{"formula": "CsNaFeO3", "sg": "No. 63", "xc": "r2SCAN+U", "distance to the next valence band of its spin [eV]": 0.00}